compound	space group	case	method	remark	computed band gap [eV]
La3YIn2Se3S3	Cm	-	DFT-LDA	-	0.00
CrLu₂O₆	#121	+1.5% shear strain between [110] and [001]	HSE06 hybrid DFT	-	3.55
Na₃AsSe₄	#121	on the lattice of Na3SbSe4	DSH	-	3.48
AlW₂C	#194	-	AM05	-	0.00
AlGa₂InAs₄	#25	on the lattice of InGa2AlP4	GW (G₀W₀@PBEsol)	-	1.56
AuAlS2	C2/c	-0.75% biaxial strain in the (001) plane	DD-r2SCANH	-	1.78
BaRuPb2O6	R-3	-	HISS	-	0.00
TiSiC₂	#115	at 15 GPa	HSE06 hybrid DFT	-	1.51
Ga₅As₂Sb₃	#160	-	HISS	doubtful	0.33
MgLaScCd	F-43m	+1% uniaxial strain along [100]	HSE06 hybrid DFT	-	0.00
AlCdPSe	#160	on the lattice of CdAlAsSe	HSE06 hybrid DFT	-	2.11
Mo2GeSi3	P4/nmm	-	HISS	-	0.00